Calculated properties

Crystal; Space group; Functional; Result
LiC; #142; PBE+D4; computed minimum vertical band gap 3.559 eV
PbHfSi2O8; #44; LDA; computed electronic band gap 1.4 eV
TaRhCo2; P4/mmm; revPBE; lowest zone-centre optic mode frequency (negative when imaginary) 129.2 1/cm
MgCoO2; #26; revPBE; net spin moment 0.0 μB/atom